First-principles data

With GGA-PBEsol, we obtain for the (11-23) surface of Ta2V3Si in P63/mmc a surface energy of 3.02 J m⁻².

Calculations on the (102) surface of ScRhAl5 in P4/mmm with r²SCAN yield a surface energy of 1.62 J m⁻².